compound; space group; case; method; result
Mg2Ag3In; Cmmm; Ga substituting for In, 25% Ga; DFT (r2SCAN); "length of lattice vector a 4.703 Å; unit cell dimension b 14.10 Å; lattice parameter c 6.615 Å; ⟨d⟩ from the doped site to its 14 NNs 3.047 Å; ΔV/V (per-atom volumes) -1.404 %"
GaCo₄Y₂Ge₃; P4̄m2; -; DFT (r2SCAN); "length of lattice vector a 3.984 Å; lattice parameter c 9.751 Å"
Cs₂AsBr₅; I4mm; K at the Cs position (K_{Cs}), 1 out of 8; DFT (r2SCAN); "length of lattice vector a 8.054 Å; lattice parameter c 9.772 Å; ⟨d⟩ from the doped site to its 10 NNs 3.723 Å; ΔV/V (per-atom volumes) -1.669 %"
Ti2Mo3Si4; P21/c; As substituting for Si (next to 4 Mo, 1 Si and 4 Ti), 1 in 16; DFT (r2SCAN); "length of lattice vector a 6.578 Å; unit cell dimension b 6.642 Å; lattice parameter c 6.433 Å; ⟨d⟩ from the doped site to its 9 NNs 2.659 Å; ΔV/V (per-atom volumes) 0.507 %"
Cu₂TlKCl₄; I222; -; DFT (r2SCAN); "length of lattice vector a 7.449 Å; unit cell dimension b 7.454 Å; lattice parameter c 7.630 Å; D_calc 4.016 g/cm³; avg. NN distance rNN 2.384 Å; shortest interatomic contact 2.123 Å"
Cu₃Ni₄Ti; I4/mmm; -; DFT (r2SCAN); "length of lattice vector a 3.656 Å; lattice parameter c 13.56 Å; D_calc 8.671 g/cm³; avg. NN distance rNN 2.478 Å; shortest interatomic contact 2.471 Å"
CaScZn4; F-43m; Ag substituting for Zn, 1 in 16; DFT (r2SCAN); "length of lattice vector a 7.563 Å; ⟨d⟩ from the doped site to its 6 NNs 2.711 Å; ΔV/V (per-atom volumes) 0.890 %"
NbHf₂SiC₄; Pmc2₁; -; DFT (r2SCAN); "length of lattice vector a 3.396 Å; unit cell dimension b 6.101 Å; lattice parameter c 10.72 Å"